{"compound": "BeInSiN3(3 1 0) surface", "space_group": "Cc, no. 9", "method": "DFT (r2SCAN)", "remark": "may be polar", "surface energy σ [J/m^2]": 2.15}
{"compound": "Fe2Sc3Ga2O10", "space_group": "R-3m", "method": "DFT (r2SCAN)", "remark": "the magnetic order is undecided", "net magnetization [μB per atom]": 0.00}
{"compound": "Ti4Pt4AlGe3", "space_group": "P-43m", "method": "DFT (r2SCAN)", "bulk modulus K [GPa]": 163}
{"compound": "PuBN2", "space_group": "R-3c, no. 167", "method": "DFT (r2SCAN)", "net magnetization [μB per atom]": 1.25}
{"compound": "hexagonal strontium nickelate", "space_group": "P6_3/mmc, no. 194", "method": "r2SCAN+U", "density [g/cm^3]": 5.44}
{"compound": "Cu2SiS3", "space_group": "Imm2, no. 44", "method": "DFT (r2SCAN)", "density [g/cm^3]": 3.99, "E_compound − E_competing phases [meV per atom]": 17, "cohesive energy per atom [eV/atom]": 4.09, "experiment": "Cu2SiS3 (hexagonal (wurtzite), P63mc): density 3.81 g/cm³ (experimental, not X-ray)"}
{"compound": "La12Ni8O27", "space_group": "Cm, no. 8", "system": "element: O, face: (0 0 1)", "method": "r2SCAN+U", "E_f(V_O) at the surface [eV]": 3.60}
{"compound": "BaUP2", "space_group": "R-3m, no. 166", "method": "DFT (r2SCAN)", "remark": "the magnetic order is undecided", "maximum atomic magnetic moment μ_max [Bohr magnetons]": 2.00, "spontaneous magnetization [T]": 0.20, "absolute value of the spin polarization at EF [%]": 96}